VSi [#198] by LDA -> E_f -0.5 eV atom⁻¹
ordered HfVS₀.₅Se₃.₅ [#156] by rev-vdW-DF2 (remark: doubtful: the cell isn't fully relaxed) -> E_f -0.9 eV atom⁻¹
C₁₀H₁₀F₄N₂Pt [#12] by rVV10 -> E_f -0.4 eV atom⁻¹
Fr3RbCu4 [Pmmm] by GGA-PBEsol -> E_f 0.6 eV atom⁻¹
Rb₂CaSe₂O₈ [#166] by revTPSS -> E_f -1.5 eV atom⁻¹
LiAgC₂ [#187] by PBEsol+D3(BJ) -> E_f 0.5 eV atom⁻¹
Hf₄AlC₃ [#194] by LDA (remark: doubtful: it includes the strain energy of another functional's geometry) -> E_f -0.9 eV atom⁻¹
NiIr₂Cu₅ [#47] by r²SCAN -> E_f 0.1 eV atom⁻¹
Hf4Ni [Ibam] by PET-OMat-S (machine-learned potential) -> E_f -0.1 eV atom⁻¹
Hg2MgTe3 [P-3m1] by BEEF-vdW -> E_f -0.2 eV atom⁻¹
ordered ZrS₀.₅Se₁.₅ [#25] by r2SCAN+D3(BJ) -> E_f -1.5 eV atom⁻¹
Hf₄CN [#109] by GGA-PBEsol -> E_f -1.0 eV atom⁻¹